At the r2SCAN+rVV10 with HSE06 band edges level, the point defect Cl_O in CuAsO4 in C2/m, #12 (chemical potentials from equilibrium with the compound's decomposition products, position 4i, (x, y, z) = (0.15, 0, 0.59)) (remark: further charges may be stable) shows a defect formation enthalpy with the Fermi energy at midgap of 2.07 eV.
According to r2SCAN+U+rVV10, NiO2 in P63mc, #186 has an E_exf of 22.6 meV/Å², an energy of exfoliation of 50 meV/atom, an ionization potential of the 2D sheet of 9.14 eV and an electron affinity of the monolayer of 6.96 eV.
According to HSE06, the point defect C_Sb in InGaAlSb3 in Imm2, #44 (on the 2b lattice site at 0, 0.5, 0.59) has a (-1/0) thermodynamic transition level above the valence band edge of 0.02 eV and a (-1/0) thermodynamic transition level below the conduction band edge of 0.93 eV.
According to r2SCAN, PtCuSn2 in P-3m1, #164 has a volume per atom of 19.5 Å³/atom.
According to HSE06, the point defect Ga_Ge in MgGeTe2 in R-3m, #166 (remark: further charges may be stable) has a (-1/+1) thermodynamic transition level above the valence band edge of 0.25 eV and a (-1/+1) thermodynamic transition level below the conduction band edge of 0.38 eV.
At the r2SCAN level, a configurationally random alloy of CuGaxB1−xS2 (x = 0.375) in I-42d, #122 shows a mean nearest-neighbour Ga–S distance of 2.26 Å and a mean nearest-neighbour B–S distance of 1.97 Å.
According to r2SCAN+rVV10, VSe2 in R-3m has an E_exf of 21.4 meV/Å², an energy of exfoliation of 71 meV/atom, an exfoliation energy E_exf referenced to a more stable stacking sequence of 23.0 meV/Å², a monolayer density of states at the Fermi level of 0.37 per eV per atom and a Φ_monolayer of 5.32 eV.
According to r2SCAN with HSE06 band edges, the point defect S_O in β-Mg2P2O7 in C2/m, #12 (8j site at (0.23, 0.15, 0.22), most favorable growth conditions for the defect) (remark: further charges may be stable) has a defect formation enthalpy with the Fermi energy at midgap of 1.10 eV.
According to DD-RSH-CAM, the point defect F_S in NbS3-I in P-1, #2 (Wyckoff site 2i, x = 0.04, y = 0.13, z = 0.84) has a (0/+1) thermodynamic transition level above the valence band edge of 0.34 eV, a (0/+1) thermodynamic transition level below the conduction band edge of 0.77 eV, a (-1/0) thermodynamic transition level above the valence band edge of 0.80 eV and a (-1/0) thermodynamic transition level below the conduction band edge of 0.31 eV.
According to r2SCAN+rVV10 with HSE06 band edges, interstitial S in RbYS2 in R-3m (in the growth that favours it most) has a ΔE_f(q = +2) with the Fermi energy at the VBM of 0.63 eV, a ΔE_f(q = +1) with the Fermi energy at the VBM of 1.07 eV, a ΔE_f(q = 0) with the Fermi energy at the VBM of 1.55 eV and a ΔE_f(q = -2) with the Fermi energy at the VBM of 7.72 eV.
According to r2SCAN, a nearest-neighbor Sc_Hf–Ca_Hf pair in monoclinic HfO2 (remark: the host may rearrange around Ca_Hf–Sc_Hf(-1)) has a (-3/-1) thermodynamic transition level above the valence band edge of 0.81 eV.
According to HSE06, the Ba7Pd(BO3)6 (10-11) surface in R-3, #148 (outermost layer Ba, subsurface 2 O, from the bulk band edges) has a VBM depth below vacuum of 4.88 eV.
At the r2SCAN with HSE06 band edges level, the point defect Cl_O in Sm2O2(CN2) in P-3m1, #164 (remark: further charges may be stable; 4f levels left out) shows a (0/+1) thermodynamic transition level above the valence band edge of 4.33 eV, a (0/+1) thermodynamic transition level below the conduction band edge of 0.72 eV, a (-1/0) thermodynamic transition level above the valence band edge of 4.65 eV and a (-1/0) thermodynamic transition level below the conduction band edge of 0.40 eV.
At the PBE0 level, Mg on Al's site next to a vacancy of Al in theta-Al2O3 in C2/m (remark: the host may rearrange around Mg_Al–v_Al(+1); Mg_Al–v_Al can rearrange into a lower defect) shows a (-1/+1) thermodynamic transition level above the valence band edge of 1.43 eV.
At the r2SCAN with HSE06 band edges level, the point defect Be_i in SrBe3O4 in P-62c, #190 (under the most favorable growth conditions for the defect) shows a defect formation enthalpy with the Fermi energy at midgap of 1.65 eV.
At the r2SCAN level, In and Y on each other's sites in Y3InC in Pm-3m (charge: 0) shows a formation energy of a pair of neighbouring anti-site defects of 5.93 eV.
At the r2SCAN level, the BiHfSbO6 (10-10) surface in P-31c, #163 (outermost layer a half layer of Bi2O4, subsurface HfSb, from the bulk band edges) shows an electron affinity of 3.34 eV.
According to r2SCAN+U, the K2NiO2 (001) surface in I4/mmm, #139 (outermost layer K, subsurface O, from the bulk band edges) has an electron affinity of 1.11 eV.
According to DD-RSH-CAM, the point defect Se_Br in Y3O4Br in Cmcm, #63 has a (0/+1) thermodynamic transition level above the valence band edge of 1.44 eV, a (0/+1) thermodynamic transition level below the conduction band edge of 5.75 eV, a (-1/0) thermodynamic transition level above the valence band edge of 2.93 eV and a (-1/0) thermodynamic transition level below the conduction band edge of 4.26 eV.
According to r2SCAN, the Sr5InGe2 (112) surface in I4/mcm, #140 (outermost layer 2 Sr, subsurface Sr and, on the other side, outermost layer Sr, subsurface 2 Sr) has an average surface energy of 0.61 J/m² and a mean direction-averaged surface stress (tensile positive) of 0.6 N/m.
According to PBE0, In on Ga's site next to interstitial Ga in beta-Ga2O3 in C2/m has a (+1/+3) thermodynamic transition level above the valence band edge of 3.93 eV.
According to r2SCAN with HSE06 band edges, Cr on Lu's site in scheelite-type LuVO4 in I41/a (in the growth that favours it most) has a ΔE_f(q = -3) with the Fermi energy at the VBM of 12.78 eV.
At the r2SCAN level, the (001) surface of SrBON in P21/c (ending in O over O and Sr2B2N, from the bulk band edges) shows a VBM depth below vacuum of 5.12 eV.
At the r2SCAN with HSE06 band edges level, the point defect Vac_O in Ca2Zr3O8 in C2/m, #12 (Wyckoff site 4i, x = 0.4, y = 0, z = 0.57) (remark: further charges may be stable) shows a number of singly occupied orbitals in the +2 charge state of 0.00, a number of singly occupied orbitals in the +1 charge state of 1 and a number of singly occupied orbitals in the 0 charge state of 0.00.